Calculated properties

* Ag4 O7 V2 (R-3): a learned potential, which relaxed it where DFT didn't volume, as a learned potential alone relaxes it 19.47 Å³ per atom, formation energy, as a learned potential alone relaxes it -1.165 eV per atom, energy above rivals, as a learned potential alone relaxes it 207 meV per atom
* Ag7 Cl9 Fe2 O2 (Immm): a learned potential, which relaxed it where DFT didn't volume, as a learned potential alone relaxes it 19.40 Å³ per atom, formation energy, as a learned potential alone relaxes it -0.835 eV per atom, energy above rivals, as a learned potential alone relaxes it 44 meV per atom
* Fe12PtN4 (Im-3): a learned potential, which relaxed it where DFT didn't volume, as a learned potential alone relaxes it 10.93 Å³ per atom, formation energy, as a learned potential alone relaxes it 0.029 eV per atom, energy above rivals, as a learned potential alone relaxes it 110 meV per atom
* Ba3 Bi3 K4 Se10 (C2/m): the learned potential PET-MAD, at its own relaxed structure and not DFT's volume, as a learned potential alone relaxes it 32.92 Å³ per atom, formation energy, as a learned potential alone relaxes it -1.359 eV per atom, energy above rivals, as a learned potential alone relaxes it 41 meV per atom
* Co1 Ga8 Ti1 (Pm-3m): a learned potential, which relaxed it where DFT didn't volume, as a learned potential alone relaxes it 18.44 Å³ per atom, formation energy, as a learned potential alone relaxes it -0.202 eV per atom, energy above rivals, as a learned potential alone relaxes it 75 meV per atom
* Co3 Hf2 In1 (R-3m): the learned potential PET-OMATPES, at its own relaxed structure and not DFT's volume, as a learned potential alone relaxes it 15.71 Å³ per atom, formation energy, as a learned potential alone relaxes it -0.109 eV per atom, energy above rivals, as a learned potential alone relaxes it 228 meV per atom
* Hg3 Se4 Tl2 (C2/c): a learned potential, which relaxed it where DFT didn't volume, as a learned potential alone relaxes it 26.88 Å³ per atom, formation energy, as a learned potential alone relaxes it -0.317 eV per atom, energy above rivals, as a learned potential alone relaxes it -22 meV per atom
* As1 Ba1 Cd1 (C2/m): a learned potential, which relaxed it where DFT didn't volume, as a learned potential alone relaxes it 27.85 Å³ per atom, formation energy, as a learned potential alone relaxes it -0.897 eV per atom, energy above rivals, as a learned potential alone relaxes it 39 meV per atom
* Cl2 Sn1 (P2<sub>1</sub>/c): a learned potential, which relaxed it where DFT didn't volume, as a learned potential alone relaxes it 25.63 Å³ per atom, formation energy, as a learned potential alone relaxes it -1.166 eV per atom, energy above rivals, as a learned potential alone relaxes it -216 meV per atom
* Ba2 Ce2 Mg2 N5 (P-3m1): a learned potential, which relaxed it where DFT didn't volume, as a learned potential alone relaxes it 16.59 Å³ per atom, formation energy, as a learned potential alone relaxes it -1.058 eV per atom, energy above rivals, as a learned potential alone relaxes it 45 meV per atom
* O5 Re1 Tl3 (P6<sub>3</sub>mc): the learned potential PET-MAD, at its own relaxed structure and not DFT's volume, as a learned potential alone relaxes it 23.17 Å³ per atom, formation energy, as a learned potential alone relaxes it -1.299 eV per atom, energy above rivals, as a learned potential alone relaxes it 32 meV per atom
* Y2Pt5Si3 (Ibam): a learned potential, which relaxed it where DFT didn't volume, as a learned potential alone relaxes it 17.17 Å³ per atom, formation energy, as a learned potential alone relaxes it -1.073 eV per atom, energy above rivals, as a learned potential alone relaxes it 34 meV per atom
* Mn2 O4 Pb1 (Ama2): a learned potential, which relaxed it where DFT didn't volume, as a learned potential alone relaxes it 12.27 Å³ per atom, formation energy, as a learned potential alone relaxes it -1.727 eV per atom, energy above rivals, as a learned potential alone relaxes it 59 meV per atom
* Ba1 Na1 O4 Ru1 (P4/nmm): a learned potential, which relaxed it where DFT didn't volume, as a learned potential alone relaxes it 13.75 Å³ per atom, formation energy, as a learned potential alone relaxes it -1.791 eV per atom, energy above rivals, as a learned potential alone relaxes it 127 meV per atom
* F4 K1 Mn1 (C2/m): a learned potential, which relaxed it where DFT didn't volume, as a learned potential alone relaxes it 14.68 Å³ per atom, formation energy, as a learned potential alone relaxes it -2.860 eV per atom, energy above rivals, as a learned potential alone relaxes it 74 meV per atom
* Ga1 Li1 Sn1 (P6<sub>3</sub>mc): a learned potential, which relaxed it where DFT didn't volume, as a learned potential alone relaxes it 20.90 Å³ per atom, formation energy, as a learned potential alone relaxes it -0.258 eV per atom, energy above rivals, as a learned potential alone relaxes it 38 meV per atom
* HoScO3 (R32): the learned potential PET-OMat, at its own relaxed structure and not DFT's volume, as a learned potential alone relaxes it 13.22 Å³ per atom, formation energy, as a learned potential alone relaxes it -3.516 eV per atom, energy above rivals, as a learned potential alone relaxes it 70 meV per atom
* O6 Re1 Ru1 (R-3): a learned potential, which relaxed it where DFT didn't volume, as a learned potential alone relaxes it 11.71 Å³ per atom, formation energy, as a learned potential alone relaxes it -1.106 eV per atom, energy above rivals, as a learned potential alone relaxes it 143 meV per atom
* F1 O1 Ti1 (P4/mmm): a learned potential, which relaxed it where DFT didn't volume, as a learned potential alone relaxes it 10.67 Å³ per atom, formation energy, as a learned potential alone relaxes it -3.290 eV per atom, energy above rivals, as a learned potential alone relaxes it 43 meV per atom
* Cl1 Gd1 H4 O3 (C2/m): a learned potential, which relaxed it where DFT didn't volume, as a learned potential alone relaxes it 11.40 Å³ per atom, formation energy, as a learned potential alone relaxes it -1.887 eV per atom, energy above rivals, as a learned potential alone relaxes it 43 meV per atom
* Zn4NiS5 (P3m1): the learned potential PET-OMATPES, at its own relaxed structure and not DFT's volume, as a learned potential alone relaxes it 18.65 Å³ per atom, formation energy, as a learned potential alone relaxes it -0.803 eV per atom, energy above rivals, as a learned potential alone relaxes it 69 meV per atom
* Ce1 Co2 Ga7 (I4/mmm): a learned potential, which relaxed it where DFT didn't volume, as a learned potential alone relaxes it 16.91 Å³ per atom, formation energy, as a learned potential alone relaxes it -0.373 eV per atom, energy above rivals, as a learned potential alone relaxes it 85 meV per atom
* Li5TlS4 (Pmm2): a learned potential, which relaxed it where DFT didn't volume, as a learned potential alone relaxes it 18.36 Å³ per atom, formation energy, as a learned potential alone relaxes it -1.181 eV per atom, energy above rivals, as a learned potential alone relaxes it 57 meV per atom
* Cd4 K1 Tl1 (Cmcm): the learned potential PET-MAD, at its own relaxed structure and not DFT's volume, as a learned potential alone relaxes it 28.45 Å³ per atom, formation energy, as a learned potential alone relaxes it -0.085 eV per atom, energy above rivals, as a learned potential alone relaxes it 40 meV per atom